DFT results

With r2SCAN+rVV10, we obtain for Th(HPO3)2 (P-3m1) an effective mass of electrons in the (001) plane of 5.1 m_0 and an electron effective mass along c of 7.2 m_0.

With r2SCAN+U, we obtain for SrWF5 (C2/c) an electron effective mass along c of 0.50 m_0, an effective mass of electrons along the crystallographic b axis of 0.64 m_0 and an electron effective mass perpendicular to the bc plane of 0.79 m_0.

Calculations on La4Co3CrO12 (P-1) with r2SCAN+U yield an electron effective mass along c of 0.73 m_0, a me* (19° from [1−10]) of 1.4 m_0 and a me* (19° from [110]) of 1.8 m_0.

With r2SCAN, we obtain for AcHfIrO6 (P312) an effective mass of electrons in the (001) plane of 8.0 m_0.

Calculations on scheelite-type NaTcO4 (I41/a) with r2SCAN yield an effective mass of electrons in the (001) plane of 2.3 m_0 and an electron effective mass along c of 5.2 m_0.

With r2SCAN+U+rVV10, we obtain for KMgTiCl6 (C2/c) an electron effective mass at 4° from the normal to the bc plane of 7.5 m_0 and an electron effective mass along a direction 4° from [001] of 43 m_0.

With r2SCAN, we obtain for LaBiO3 (Pnma) an electron mass parallel to the a-axis of 1.1 m_0, an electron effective mass along c of 1.2 m_0 and an effective mass of electrons along the crystallographic b axis of 2.0 m_0.

With r2SCAN+rVV10, we obtain for CsGdMgTe3 (Cmcm) an electron effective mass along c of 14 m_0 and an electron mass parallel to the a-axis of 27 m_0.

With r2SCAN, we obtain for Li4(OH)3I (P21/m) an electron effective mass perpendicular to the bc plane of 0.41 m_0, an effective mass of electrons along the crystallographic b axis of 0.53 m_0 and an electron effective mass along c of 0.56 m_0.

Calculations on CsAgTe2 (C2/m) with r2SCAN+rVV10 yield an electron effective mass at 19° from the normal to the bc plane of 0.18 m_0, an effective mass of electrons along the crystallographic b axis of 1.1 m_0 and an electron effective mass along a direction 19° from [001] of 1.7 m_0.

Calculations on Li8MnO6 (R-3) with r2SCAN+U yield an effective mass of electrons in the (001) plane of 3.8 m_0 and an electron effective mass along c of 3.5 m_0.

Calculations on Ag2S (P4/nmm) with r2SCAN+rVV10 yield an effective mass of electrons in the (001) plane of 0.14 m_0 and an electron effective mass along c of 0.81 m_0. When Ag2S (P21/c) is measured, the electron mass is 0.2 m_e (300 K). When Ag2S (β) is measured, the electron mass is 0.23 m_e.

Calculations on GdPtF7 (P21/c) with r2SCAN yield an electron effective mass along a direction 10° from [001] of 3.6 m_0, an electron effective mass at 10° from the normal to the bc plane of 13 m_0 and an effective mass of electrons along the crystallographic b axis of 20 m_0.

With r2SCAN+rVV10, we obtain for Ga2SiTe (I-42d) an effective mass of electrons in the (001) plane of 0.29 m_0 and an electron effective mass along c of 0.84 m_0.

Calculations on K2SnCl4 (Cmmm) with r2SCAN+rVV10 yield an electron effective mass along c of 0.36 m_0, an electron mass parallel to the a-axis of 3.7 m_0 and an effective mass of electrons along the crystallographic b axis of 8.3 m_0.

Calculations on CdH3SI3 (Pm) with r2SCAN+rVV10 yield an effective mass of electrons along the crystallographic b axis of 0.22 m_0, an electron effective mass along a direction 7° from [001] of 0.32 m_0 and an electron effective mass at 7° from the normal to the bc plane of 0.44 m_0.